| Formula | Symmetry | Case | Method | Remark | Result |
|---|---|---|---|---|---|
| TaN | P-6m2, no. 187 | freestanding (0001) thin film (t = 3.03 nm), 21 atomic layers, both faces Ta-terminated | r2SCAN | not checked against measurements; magnetic here, unlike the bulk, perhaps spuriously | excess energy over the bulk crystal (0 K, surplus atoms referred to Ta metal) 0.148 eV/atom; excess energy per nominal surface area (0 K, surplus atoms referred to Ta metal) 3.34 J/m² |
| Pd2Al3 | P-3m1 | free-standing 0.44 nm diameter [10-10] nanowire, 7 atoms per repeat, as Al4Pd3 | PBEsol on rescaled r2SCAN geometries | not checked against measurements; partly reconstructed from the ideal cut; run without spin, though it may be magnetic | excess energy over the bulk crystal (0 K, surplus atoms referred to Pd metal) 1.470 eV/atom; excess energy per nominal surface area (0 K, surplus atoms referred to Pd metal) 1.64 J/m² |
| Ni | Fm-3m, no. 225 | freestanding (100) thin film (t = 1.73 nm), 10 atomic layers | RPBE on rescaled PBEsol geometries | not checked against measurements | excess energy over the bulk crystal (0 K) 0.154 eV/atom; excess energy per nominal surface area (0 K) 1.96 J/m² |
| Ta2Si | I4/mcm, no. 140 | freestanding nanowire (growth direction [001], diameter 0.64 nm), 10 atoms per repeat, as Ta6Si4 | r2SCAN | not checked against measurements; magnetic here, unlike the bulk, perhaps spuriously | excess energy over the bulk crystal (0 K, surplus atoms referred to diamond Si) 1.719 eV/atom; excess energy per nominal surface area (0 K, surplus atoms referred to diamond Si) 2.73 J/m² |